Calculated properties

We ran r²SCAN on Ta<sub>4</sub>NbGe (space group #38) and found that its D<sub>calc</sub> is 14.07 g/cm³, its mean nearest-neighbour distance is 2.807 Å, its a is 3.479 Å, its unit-cell parameter b is 4.472 Å, its cell length c is 13.49 Å and its mean bond length at the Nb site for 8-fold coordination is 2.838 Å.

When the (10-11) surface of Co2CuSn4 (space group R-3m) (3.5 Å film) is calculated with r²SCAN (remark: doubtful), the N(E) within ~0.2 eV of E<sub>F</sub> is 0.779 states/eV per atom.

When scheelite strontium tungstate is calculated with HSE06, the calculated band gap is 5.52 eV.

We ran r²SCAN on the neutral Pt<sub>Te</sub> defect (site 1 of 2) in ordered PtSe<sub>1.6</sub>Te<sub>0.4</sub> (space group #156) (45-atom simulation cell) and found that its N(E) within ~0.4 eV of E<sub>F</sub> is 0.239 states/eV per atom.